According to r2SCAN on r2SCAN+rVV10 geometries, the reaction Si-O + HCl → Si-Cl + H-O of one molecule with one Si-O bond in densified glassy SiO₂ (for one representative 1.62 Å Si–O bond, attacked Si coordinated by 4 O, leaving O by 2 Si, Si–O–Si angle 137°) (remark: barely checked against measurements; the glass is a bond-switching model; probably about 0.2 eV too low, to judge by coupled cluster on molecules; the highest of 2 saddles) has a TS energy (relative to the isolated molecule and bare glass) of 2.93 eV and a transition-state energy above the molecule's lowest state beside the bond of 1.24 eV.

According to rev-vdW-DF2//r2SCAN+rVV10, the reaction O-InMe2* + O3 → O-InMe(OOOMe)* (oxidant's insertion; following O-H* + InMe3 → O-InMe2* + CH4; the grafted In is bonded to one O and one OH of the surface) on bixbyite-structure In₂O₃(111) surface hydroxylated with 3.4 bridge-bonded OH per nm² (1.78 nm² surface cell) (remark: not checked against measurements; a barrierless path may exist; one determinant describes ozone poorly; the saddle may be that of another motion) has a TS energy vs. separated reactants of -0.48 eV and a reverse reaction barrier measured from an intermediate of 2.31 eV.